Calculated properties

Ti2NbSn (P4_2/mmc, tetragonal) by HSE06 → density of states N(E) averaged over approximately E_F ± 0.4 eV 0.642 states/eV per atom, spin polarization near E_F -12.27 %, maximum site-projected spin moment 0.940 Bohr magnetons
Sc6Ru4FeCo (P4/mmm, tetragonal) by AM05 → density of states N(E) averaged over approximately E_F ± 0.4 eV 0.879 states/eV per atom, spin polarization near E_F -21.90 %, maximum site-projected spin moment 1.648 Bohr magnetons